Simulation summary

We ran MACE-MPA-0 (machine-learned potential) on LaYO2 (space group R-3m) (remark: without LO-TO splitting) and found that its highest optical phonon frequency at Γ is 554 cm-1.
When CoNi₄Cu (space group P4/mmm, no. 123) is calculated with DFT-r2SCAN (remark: without LO-TO splitting), the highest optical phonon frequency at Γ is 290 cm-1.
We ran PET-OMat-S (machine-learned potential) on Y₂ZrAs₃ (space group I4/mmm, no. 139) (remark: without LO-TO splitting) and found that its highest optical phonon frequency at Γ is 217 cm-1.
We ran SevenNet-l3i5+D3(BJ) (machine-learned potential) on ZnRe₂O₈ (space group P3̄m1, no. 164) (remark: without LO-TO splitting) and found that its highest optical phonon frequency at Γ is 1010 cm-1.